Computed values

Sc2GeTe (space group R3m) | PBEsol | resistivity at 300 K: 32.5 μΩ cm
HfGaZn (space group Imma) | PBEsol | resistivity at 300 K: 25.5 μΩ cm
RhNiAl2 (space group Cm) | r2SCAN | resistivity at 300 K: 12.6 μΩ cm
shandite-type Rh3In2S2 | PBEsol | resistivity at 300 K: 60.8 μΩ cm